r²SCAN run on Cr₃MnIr₁₂ (P4/mmm), 193Ir Mössbauer spectroscopy finished: average isomer shift relative to Ir metal = 0.62 mm/s
r²SCAN run on Na₂ZnGe (Cmcm) finished: lightness (L*) = 78, CIE 1976 a* coordinate = -4, CIE 1976 b* coordinate = -2, CIE 1976 a,b chroma = 4
r²SCAN run on Fe₂VTe₄ (C2/m) finished: electronic density of states N(E_F) with SO coupling = 0.47 per eV per atom
r²SCAN run on FeIr₅ (P4/mmm) finished: electronic density of states N(E_F) with SO coupling = 0.83 per eV per atom, E_coh (SOC) = 6.14 eV/atom
r²SCAN run on Mg₄CuGa₅ (I4) finished: hyperbolic window width = 0.00 eV, average imaginary part of the interband relative permittivity (800–2500 nm) = 45
r²SCAN run on KHg2-type SrAl₂ finished: Sr 4d partial density of states at the Fermi level per eV per Sr atom = 0.16, Al 3p partial density of states at the Fermi level per eV per Al atom = 0.13
r2SCAN+rVV10 shifted to the HSE06 gap run on EuSn₃I₈ (R3̄m) finished: long-wavelength refractive index = 2.27, optical dielectric constant = 5.15, refractive index n (λ = 589 nm) = 2.39, double refraction at long wavelengths = 0.065, birefringence value (Δn) at λ = 589 nm = 0.091, photon energy at which the direct absorption coefficient reaches 1 μm⁻¹ = 2.63 eV
r2SCAN+rVV10 run on C₁₀H₁₆N₄O₉Pb (P1̄) finished: n(N 2p) per atom summed over filled states = 3.2, barycentre of the filled part of the N 2p band referenced to the valence band edge E_v = -4.31 eV, n(H 1s) per atom summed over filled states = 0.5, barycentre of the filled part of the H 1s band referenced to the valence band edge E_v = -6.79 eV, n(Pb 6s) per atom summed over filled states = 2.0, barycentre of the filled part of the Pb 6s band referenced to the valence band edge E_v = -4.87 eV
r²SCAN run on Ca₃Pd₃TlPb₂ (Amm2) finished: Ca 3d partial density of states at the Fermi level per eV per Ca atom = 0.28, Pd 4d partial density of states at the Fermi level per eV per Pd atom = 0.15, Tl 6s partial density of states at the Fermi level per eV per Tl atom = 0.025, Tl 6p partial density of states at the Fermi level per eV per Tl atom = 0.74, Pb 6s partial density of states at the Fermi level per eV per Pb atom = 0.028, Pb 6p partial density of states at the Fermi level per eV per Pb atom = 0.61
r2SCAN+rVV10 run on MnP₂S₆ (R3) finished: B_0 = 27 GPa
r²SCAN run on Ba3Mg2Ag4Zn2 (P-3m1) finished: Ba 5d partial density of states at the Fermi level per eV per Ba atom = 1.00, Ag 4d partial density of states at the Fermi level per eV per Ag atom = 0.028, Zn 3d partial density of states at the Fermi level per eV per Zn atom = 0.004
r²SCAN run on La₅AuZn₂ (I4/mcm) finished: electronic density of states N(E_F) with SO coupling = 1.07 per eV per atom
r²SCAN run on IrAu5Zn6 (C2/m) finished: electronic density of states N(E_F) with SO coupling = 0.28 per eV per atom
r2SCAN+rVV10 shifted to the HSE06 gap run on K₅PPo (P4/mmm) finished: ordinary refractive index at 589 nm = 2.54, refractive index for 589 nm light polarised parallel to the c-axis = 2.72
r²SCAN run on Zr3NiPt2ZnAl2 (Amm2) finished: elastic constant C44 = 71.4 GPa, elastic constant C55 = 93.0 GPa, elastic constant C66 = 94.0 GPa
r²SCAN run on Ti₂MnFe (P4/mmm) finished: ρλ along the worst axis = 9.11 ×10⁻¹⁶ Ω m², transport spin polarisation = 0.0 %
r2SCAN+rVV10 run on Tl₂Ge₂S₅ (C2/c) finished: B_0 = 22 GPa
r²SCAN run on Sr₂Au₅Ge (I4mm) finished: reflectance (λ = 450 nm) = 60 %, reflectance (λ = 550 nm) = 53 %, reflectance (λ = 633 nm) = 61 %, reflectance (λ = 650 nm) = 61 %
r²SCAN run on Mg₂Ir₄AlSi₃ (P4̄m2) finished: ΔH_f = -0.7 eV/atom
r²SCAN run on ZrTi2V (P4/mmm) finished: largest spin magnetic moment in an atom-centered sphere = 2.18 μB
r2SCAN+rVV10 run on CsYbAlSe₃ (Cmcm) finished: magnitude of the Al quadrupole coupling constant = 9.52 MHz, highest-frequency Al NQR line = 2.74 MHz
r²SCAN run on Ta₄NbCr (P4/mmm) finished: electric field gradient (EFG) V_zz at niobium nuclei = 2.11 ×10²¹ V/m², η of the EFG at Nb = 0.00, magnitude of the Nb quadrupole coupling constant = 16.3 MHz, highest-frequency Nb NQR line = 2.72 MHz, electric field gradient (EFG) V_zz at chromium nuclei = -0.63 ×10²¹ V/m², η of the EFG at Cr = 0.00
r2SCAN+U+rVV10 run on Ca₅MnBr₁₂ (C2/m) finished: effective mass of electrons in the layer plane = 1.8 mₑ, m_e* (DOS) = 4.2 mₑ, CB effective density of states at 300 K = 2.2e+20 cm^-3, separation between the lowest conduction band and the next one of the same spin = 0.00 eV, ΔE from CBM to opposite-spin CBM = 0.20 eV, valence-band hole effective mass = 32 mₑ
r2SCAN+rVV10 run on Pd4SnSb12 (Im-3) finished: reflectance (λ = 450 nm) = 62 %, reflectance (λ = 550 nm) = 61 %, reflectance (λ = 633 nm) = 60 %, reflectance (λ = 650 nm) = 60 %
r²SCAN run on ZrCo₄Zn (F4̄3m) finished: ΔH_f = -0.2 eV/atom
r²SCAN run on Sc₆IrZn₅ (Cmmm) (remark: metallic, and in good metals electrons carry most of the heat) finished: bulk-to-shear modulus ratio = 1.73, longitudinal sound velocity = 5.22 km s⁻¹, shear-wave speed c_s = 2.98 km s⁻¹, average sound velocity = 3.31 km s⁻¹, θ_D = 376 K, minimum lattice thermal conductivity = 0.90 W m-1 K-1
r²SCAN run on La₃Pd₈Ag (R3m) finished: n(La 5d) per atom summed over filled states = 2.1, occupied La 5d band centre relative to E_F = -2.85 eV, n(La 4f) per atom summed over filled states = 0.2, occupied La 4f band centre relative to E_F = -2.43 eV, n(Pd 4d) per atom summed over filled states = 9.3, occupied Pd 4d band centre relative to E_F = -2.93 eV
r²SCAN run on V₃CrIr₆ (P2₁/m) finished: average volume per atom = 14 Å3/atom
r²SCAN run on Ru₂Ir₃Zn (P4/mmm) finished: DOS at the Fermi level = 0.64 per eV per atom
r2SCAN+rVV10 run on C₁₀H₁₂CuN₂O₈S₂ (P2₁/c) finished: elastic constant C44 = 11.7 GPa, elastic constant C55 = 13.5 GPa, elastic constant C66 = 6.7 GPa, elastic constant C15 = -6.4 GPa, elastic constant C25 = -0.5 GPa, elastic constant C35 = -14.6 GPa
r2SCAN+rVV10 run on CsPrGeI₆ (P312) finished: average volume per atom = 49 Å3/atom
r²SCAN run on LaYAgGa (F4̄3m) finished: interband contribution to ε_2 at 0.5 eV = 31, interband contribution to ε_2 at 0.75 eV = 69, interband contribution to ε_2 at 1 eV = 32, interband contribution to ε_2 at 1.25 eV = 27, interband contribution to ε_2 at 1.5 eV = 24, interband contribution to ε_2 at 2 eV = 16